Calculated properties

| Compound | Symmetry | System | Method | Remark | Result |
|---|---|---|---|---|---|
| 1T-hafnium disulfide | P-3m1 | manganese substituting for hafnium | r²SCAN+rVV10 | - | Bader charge of the Mn atom in charge state 0 1.37 e; Bader charge of the Mn atom in charge state -1 1.35 e |
| atomic N adsorbed on Ir(111) precovered with 3.1 acac per nm² | - | 1.61 nm² cell, acac: acetylacetonate | r²SCAN+rVV10//rev-vdW-DF2 | the same calculation in rev-vdW-DF2 missed its lab check on clean surfaces; the layer rearranges into a lower form than its reference; the search may have missed a lower arrangement of the layer | formation energy relative to NH3(g) and H2(g) 0.80 eV |
| the aqueous reaction Si(CH3)3(NHSiF3) + HF → Si(CH3)3(NH2) + SiF4 | - | undissociated molecules at 1 mol/L in pure water, no explicit solvent | DLPNO-CCSD(T)/CBS//B3LYP-D4 plus ωB97M-V/SMD solvation | checked against only a few measurements; the continuum hydrates HF too weakly | Gibbs free energy change for the reaction at 25 °C -35.7 kJ/mol |
| amorphous In-Zn-O with In:Zn = 1:5 | - | Zn atom (bonded to 5 O; 3.48 Å from the defect) at interstitial H (charge +1; as a hydroxyl; nearest metals Zn at 2.4 Å, Zn at 2.4 Å, Zn at 2.5 Å, In at 2.7 Å and Zn at 2.7 Å) | r²SCAN | such values missed their lab check; a learned potential made the glass | ⁶⁷Zn quadrupolar coupling constant C_Q -16.5 MHz; electric field gradient asymmetry parameter 0.44 |
| amorphous In-Zn-O with In:Zn = 2:1 | - | In atom (neighbours O at 2.08, 2.10, 2.21, 2.22, 2.30 and 2.33 Å; nearest metal Zn at 2.97 Å; 2.53 Å from the defect) at an O vacancy (charge +2; the missing O was bonded to 3 In and 1 Zn; nearest metals In at 2.0 Å, Zn at 2.4 Å, In at 2.5 Å, In at 2.6 Å and Zn at 3.2 Å) | HSE06 ΔSCF on r²SCAN geometries | not checked against measurements; a learned potential made the glass; without the cell's charged background, about 0.2 eV higher per unit of positive charge | XPS chemical shift ΔE_b of the In 3d level relative to its mean in the defect-free film 0.21 eV |
| (CH3)2NNH2 adsorbate on Ru(0001) predosed with 0.6 p-cymene per square nanometre | - | 1.59 nm² cell, cymene: p-cymene | optB88-vdW//rev-vdW-DF2 | the same calculation in rev-vdW-DF2 missed its lab check on clean surfaces; the clean surface's cell may differ in width | change in adsorbate binding energy from the clean surface (positive = weakened, negative = strengthened) 0.24 eV |
| organosilicate glass (SiCOH) with CH3/Si = 1 (Si22C22O33H66 model) | - | one Kr atom, bottleneck of one cell, d(center–nearest atom) = 1.75 Å in the unperturbed host, guest–host d_min = 2.79 Å for Kr···H | r²SCAN+rVV10 | not checked against measurements; the glass is a bond-switching model; the barrier is only a lower bound for its path; one of the path's saddles is unconfirmed, so the barrier may be too low | overall permeation barrier along the optimal minimum-energy path (MEP) through the glass, referenced to the isolated gas species 0.25 eV; E_a for diffusion (highest transition state on the easiest route through the glass vs. the most stable site) 0.43 eV; permeation-barrier zero-point correction ΔE_ZPE 0.01 eV |
| the gas-phase protolysis MoH2(EtCp)2 + HI → MoH(EtCp)2I + H2 | - | - | PBE0-D3(BJ)//ωB97X-D3(BJ) | the same calculation in ωB97M-V missed its lab check on activation energies | ΔH‡(298 K) relative to separated reactants on the singlet surface 64.0 kJ/mol |
| a-Al2O3/a-InGaZnO4 stack | - | added N atom (bonded to 1 N at 1.56 Å, 1 Al at 1.84 Å and 1 In at 2.09 Å; 0.2 Å into the amorphous Al2O3 from the interface) at an O vacancy with 2 N in place of 2 O beside it (charge +2; 0.6 Å into the amorphous Al2O3 from the interface) in a stack | HSE06 ΔSCF | atoms' shifts narrowly missed their lab check; one small model of the interface; includes a wider rearrangement of the stack; an unsure alignment; atoms move off their sites | core-level N 1s binding energy (on a scale that puts the mean O 1s line of the amorphous Al2O3 at 531 eV, calibrated to one measured line of each element) 398.01 eV |
| zincblende boron nitride | - | complex formed by oxygen substituting for nitrogen and a hydrogen interstitial defect, charge +1, spin 1/2, about C3v symmetry, nucleus: B with 4 N at 1.55 to 1.59 Å, 2.68 Å from the atom with the most spin, mean of 6 alike | r²SCAN on HSE06 geometries | this charge is never the stable one | e²qQ/h for ¹¹B -0.29 MHz; net unpaired spin inside the atomic Voronoi polyhedron 0.003 electrons |
| amorphous In-Ga-O with In:Ga = 1:1 | - | O atom (neighbours In at 2.01 Å (which has 5 O), In at 2.04 Å (5 O), In at 2.22 Å (6 O)), quenched sample no. 7, free of defects, convolved with a 1 eV broadening function, energies calibrated on the observed peak of ZnO | r²SCAN with half a core hole | such values missed their lab check; a learned potential made the glass | E_onset (O K-edge, σ = 0.25 Mb) 530.77 eV; spectral centroid E_c of the oxygen K-edge absorption in the range 528 to 548 eV 538.67 eV; oxygen K-edge absorption peak energy (1st of 3 peaks) 532.6 eV; O K-edge XAS peak position (peak 2 of 3) 539.1 eV; E_peak (O K-edge absorption, peak 3 of 3) 544.6 eV |
| hydroxylated (0001) surface of wurtzite ZnO with 5.6 bridging OH groups per nm² | - | surface Zn atom (bonded to H and 3 O; 1.1 Å below the adsorbate-free surface's top heavy atom) beside reacted SiH3(NiPr2) (split into C6H16NSi (on O) and H (on Zn)), coverage 0.92 × 10¹⁴ cm⁻² | PBEsol ΔSCF on r²SCAN+rVV10 geometries | its lab check passed, but had no case like this; the slab has an unscreened polarization field; the slab's own field lowers the top's lines by roughly 0.2 eV against the substrate's; its calibration, in a metal, may not carry over; other products may be lower | Zn 2p3/2 binding energy (referenced to the vacuum level of the adsorbate-free surface, calibrated to one measured line) 1024.09 eV |
| V_Ge near the interface of HfO2-capped SiO2 on Si0.75Ge0.25(001) strained to Si | - | 1.7 Å deep in Si0.75Ge0.25 at the lower interface 4, Si0.75Ge0.25(001)/SiO2, 4 Si neighbours | HSE06 | one site in one model; one charge is only metastable; the defect moves or rebonds away from this site; includes a wider rearrangement of the stack; this method missed its lab check; includes rebonding | ε_vert(+1→0) − E_VBM(Si0.75Ge0.25) 0.47 eV; relaxation energy after the vertical transition from charge +1 to 0 1.52 eV; ΔQ (+1/0) 10.8 amu^½ Å |
| amorphous In-Ga-Zn-O (In:Ga:Zn = 10:1:1) | - | O atom (bonded to 4 In; 3.02 Å from the defect) at interstitial H (charge -1; as a hydroxyl; nearest metals In at 2.6 Å, In at 2.6 Å, In at 2.7 Å, In at 2.8 Å and In at 3.1 Å) | r²SCAN | such values missed their lab check; a learned potential made the glass; it may ionize in a larger cell; metals trap two of the electrons, and in HSE06 such forms are almost never as stable as charge +1; the sign means little, as η is near 1 | ¹⁷O quadrupole coupling constant (C_Q) 1.79 MHz; electric field gradient asymmetry parameter 0.94 |
| zinc blende BeO doped with 50% Zn on the cation sites | - | stress-free, Be24Zn24O48 SQS supercell, one configuration | r²SCAN+rVV10 | - | mean net Bader charge of Be 1.76 e; mean net Bader charge of Zn 1.27 e; mean net Bader charge of O -1.52 e |
| the aqueous cleavage of the W-O bond of WO2(OH)-OWO2OH (a cluster model of WO3) by water (helped by NH3) | - | 3 further explicit waters, etchant at 1 mol/L, hydrolysis | PBE0-D3(BJ)/SMD//B3LYP-D4 | this method missed its lab check; the change with temperature is unreliable; the vibrations don't confirm a saddle; the metal has fewer neighbors than in many solids, so may react far more easily than its film; the metal may hold too few waters; ωB97M-V's barriers on metals are below measured ones; forms with a further bridge, which can be much lower, were left out | log10(k_Eyring/s⁻¹) per bond at 80 °C with 1 mol/L etchant 5.4 |
| tungsten | Im-3m | ordered alloy with Ta substituting for 1 of 16 W atoms, uncharged W15Ta ordered cell, symmetry Pm-3m, pulled along [100] under uniaxial stress | PBEsol | not checked against measurements; earlier instabilities weren't tested; too small to tell from the k-mesh's error | relative change in ideal tensile strength (ITS) compared with the undoped material 1.4 % |
| Ta | Im-3m | randomly placed In atoms on Ta sites, 12.0 per 100 lattice sites | PBEsol | - | DOS at E_F 0.97 states/(eV atom) |
| Ga and Lu co-doped wurtzite AlN (4.17% and 4.17% of cation sites, respectively) | - | unstressed, one Al44Ga2Lu2N48 SQS, uniform polarity inversion across the flat-layer hexagonal state | r²SCAN+rVV10 | - | transition-state volume per cation 20.11 Å^3; axial ratio c/a at the transition state 1.294; theoretical E_gap (at the transition state) 3.54 eV |
| hydroxylated bixbyite In2O3(111) substrate with 3.4 × 10¹⁴ bridging OH groups/cm² | - | C atom (in CHO2; bonded to H and 2 O) of reacted HCOOH (split into CHO2 (on In) and H (on O)), coverage 0.56 × 10¹⁴ cm⁻² | r²SCAN ΔSCF on r²SCAN+rVV10 geometries | not checked against measurements; other products may be lower | ΔE_B^IS(C 1s) with respect to C bound to H and 2 O in gaseous HCOOH -0.43 eV |
| the gas-phase ligand exchange MnCp2 + Al(CH3)3 → Mn(CH3)Cp + Al(CH3)2Cp | - | - | PBE0-D3(BJ)//ωB97X-D3(BJ) | not checked against measurements; a ground state's spin is unsure | enthalpy of reaction at 298 K 48.9 kJ/mol |
| interstitial H near the interface of orthorhombic Hf0.5Zr0.5O2(100) on amorphous Al2O3 | - | 5.4 Å into the amorphous Al2O3 from interface 2, bonded to 1 O at charge +1, bonded to 2 Al at charge -1 | TASK | one site in one model; shallow levels aren't counted; its depth differs with its charge | stable charge q for E_F at the VBM of orthorhombic Hf0.5Zr0.5O2 1 e; most stable charge state for E_F at the conduction band minimum of orthorhombic Hf0.5Zr0.5O2 -1 e |
| the aqueous cleavage of the Si-O bond of Si(OH)3-OSi(CH3)3 (a cluster model of a silylated oxide or low-k film) by water | - | 3 further explicit waters, in pure water, an alternative to the lowest path found, associative path | ωB97M-V/C-PCM//B3LYP-D4 | this method missed its lab check | activation free energy at 25 °C (largest rise from the reactants or any earlier minimum) 114.6 kJ/mol |
| 3C-silicon carbide | F-43m | complex formed by boron substituting for silicon and oxygen substituting for carbon, 3C polytype, charge +1, C3v symmetry, atom: the defect's O, with 3 Si as neighbours | r²SCAN | - | largest wavenumber from the one-atom partial Hessian (rest of the lattice frozen) 492 cm^-1; Einstein wavenumber along the intermediate principal axis (all other atoms fixed) 489 cm^-1; Einstein-oscillator wavenumber ν̃_E for one atom vibrating along its axis of smallest force constant in an otherwise rigid lattice 415 cm^-1 |
| ordered Ga0.875Al0.125As | F-43m | tantalum interstitial defect, alloy with an ordered atomic arrangement | r²SCAN | - | Bader charge of the Ta atom in charge state +2 1.10 e; Bader charge of the Ta atom in charge state +1 0.88 e; Bader charge of the Ta atom in charge state 0 0.79 e |
| amorphous In-Ga-Zn-O (In:Ga:Zn = 1:3:2) | - | O atom (bonded to 1 In, 1 Ga and 1 Zn; 3.51 Å from the defect) at an O vacancy (charge +2; the missing O was bonded to 1 In, 1 Ga and 2 Zn; nearest metals Ga at 2.0 Å, Zn at 2.1 Å, Zn at 2.5 Å, In at 2.7 Å and Ga at 3.5 Å) | HSE06 on r²SCAN geometries | such values missed their lab check; a learned potential made the glass; includes a lasting rearrangement of the glass | ¹⁷O quadrupole coupling constant (C_Q) 4.28 MHz |
| silicon carbodiimide nitride | Aea2 | lanthanum substituting for carbon | r²SCAN with HSE06 band edges | less sure for a partly filled d or f shell; an unsure finite-size correction; the host's gap may be too narrow; this method missed its lab check | (3+/2+) level relative to the valence band maximum 1.16 eV; (3+/2+) level's depth below the conduction band minimum 4.62 eV |
| Si vacancy near the SiO2 interface on both polar faces of 4H-SiC (model 3) | - | SiO2/4H-SiC(0001) (Si-face), interface 1, depth 0.6 Å in the 4H-SiC, coordinated by 3 C + 1 O | TASK | one site in one model; a metastable level in HSE06; includes a wider rearrangement of the stack; the same calculation in HSE06 missed its lab check | thermodynamic transition level ε(-1/-2) relative to the 4H-SiC valence band maximum 1.39 eV |
| β-Si3N4(0001) with surface densities of 6.0 nm⁻² for NH2 and 6.0 nm⁻² for NH | - | band of the antisymmetric N-H stretch of weakly hydrogen-bonded NH2 bonded to Hf and Si (the lower in wavenumber of 2 such; one mode per cell) at the reacting site after the step N-H* + N-HfCl3* → (N)2HfCl2* + HCl (earlier: HfCl4 binds at N-H and loses Cl as HCl), slab model with a cell area of 1.5 nm² | PBEsol | not checked against measurements; another conformer than in r2SCAN+rVV10; the product may have lower forms | integrated IR absorption intensity per cell, polarised along the surface normal 11 km/mol |
| homogeneous gas-phase protolytic reaction between MoH(O)2Cl and H2 producing MoH2(O)2 and HCl | - | - | ωB97M-V//ωB97X-D3(BJ) | this method missed its lab check on transition metals' reaction enthalpies | enthalpy of reaction at 298 K 133.7 kJ/mol; Gibbs free energy change for the reaction at 100 °C and 1 bar 127.7 kJ/mol; Gibbs free energy change for the reaction at 200 °C and 1 bar 126.4 kJ/mol; Gibbs free energy change for the reaction at 300 °C and 1 bar 125.3 kJ/mol; Gibbs free energy change for the reaction at 400 °C and 1 bar 124.3 kJ/mol |
| ZrSiO4 | I41/amd | interstitial Ti, in the growth that favours it most, with chemical potentials relative to the elements of -1.25 eV for Ti | r²SCAN with HSE06 band edges | a lower state may be missing; not checked against measurements | defect formation energy ΔH_D,q (q = +2, E_F = E_V) -4.29 eV; defect formation energy ΔH_D,q (q = +1, E_F = E_V) 0.16 eV; defect formation energy ΔH_D,q (q = 0, E_F = E_V) 5.51 eV; defect formation energy ΔH_D,q (q = -1, E_F = E_V) 11.42 eV; defect formation energy ΔH_D,q (q = -2, E_F = E_V) 17.54 eV |
| diamond (carbon) | - | antimony on a lattice site, charge 0, spin 1/2, about C3v symmetry, nucleus: C with 4 C at 1.54 Å, 4.65 Å from the atom with the most spin, mean of 3 alike | r²SCAN on HSE06 geometries | the cell is far too small for this state; in a test radical the isotropic part was over 25% off the all-electron value | isotropic ¹³C hyperfine coupling constant 36.1 MHz; axial component b of the carbon-13 hyperfine tensor (A∥ = a + 2b) 0.23 MHz |